Simulation summary

Crystal, Space group, Theory, Remark, Highest Γ-point phonon frequency [cm^-1]
Li4IrO5, P-1, PBEsol+U, without LO-TO splitting, 722
LiRhS4, P2_1/c, r2SCAN, without LO-TO splitting, 485
double perovskite Sr2FeSbO6, P2_1/c, r²SCAN+U, without LO-TO splitting, 761
Sr2AgSbO6, P2_1/c, r2SCAN, without LO-TO splitting, 698
C7H7MgNO6, C2/c, r²SCAN+rVV10, without LO-TO splitting, 3412
RbDy(SO4)2 (rubidium dysprosium sulfate), Pnna, r2SCAN, without LO-TO splitting, 1213
YPtP, P-6m2, r2SCAN, without LO-TO splitting, 318
Pb2CoTeO6, R-3, r²SCAN+U, has imaginary modes; without LO-TO splitting, 704
Zn2SnTa2O8, C2/c, r2SCAN, has imaginary modes; without LO-TO splitting, 785
TlSr2YCu2O7, P4/mmm, r2SCAN, has imaginary modes; without LO-TO splitting, 648
BaSr2S3, P-3m1, r²SCAN+rVV10, without LO-TO splitting, 262
NaLiB2N2H10, P-1, r2SCAN, without LO-TO splitting, 3532
Mg14NiMnO16, P4/mmm, r²SCAN+U, without LO-TO splitting, 630
Mg2TeS, R3m, r²SCAN+rVV10, without LO-TO splitting, 351
BaMn2AsP, I4mm, r2SCAN, without LO-TO splitting, 290
AgBiNiF6, P-31c, r²SCAN+U, has imaginary modes; without LO-TO splitting, 426